the study of a defect in HSE06 (with r2SCAN's lattice and size correction) run on ordered CaHf₀.₅Ti₀.₅O₃ (P2₁/c, #14), Sb(Ti) defect finished: Sb donor level below the conduction band minimum (HSE06) = 0.32 eV, deepest defect energy level above the VBM or below the CBM, whichever is closer (DFT-HSE06) = 0.32 eV